DFT results

1. orthorhombic Hf₀.₅Zr₀.₅O₂(100)/amorphous SiO₂ stack, Zr atom (bonded to 1 F at 2.13 Å and 6 O at 2.13 to 2.34 Å; bonded to the added F; 1.6 Å into the orthorhombic Hf0.5Zr0.5O2 from the interface) at an O vacancy with added F (charge 0; spin moment 1 μB; 0.7 Å into the orthorhombic Hf0.5Zr0.5O2 from the interface) in a stack: PBEsol ΔSCF on HSE06 geometries (remark: atoms' shifts narrowly missed their lab check; one small model of the interface; the alloy is an ordered stand-in) initial-state contribution to the Zr 3d core-level shift, referenced to the mean line in defect-free orthorhombic Hf₀.₅Zr₀.₅O₂ -0.39 eV, final-state relaxation contribution to the Zr 3d binding energy shift relative to the average for atoms inside pristine orthorhombic Hf₀.₅Zr₀.₅O₂ -0.77 eV
2. cubic Sc₂O₃, Zr dopant on a Sc site neighboring a Zr dopant on a Sc site (ZrSc–ZrSc), charge -2, on the Sc site with 6 O at 2.08 to 2.16 Å, atom: Zr with 6 O at 2.04 to 2.46 Å, part of the defect: r²SCAN ΔSCF (remark: such values missed their lab check, which had only other elements) initial-state contribution to the Zr 3d core-level shift relative to substitutional Zr on the Sc site in charge state +1 -1.78 eV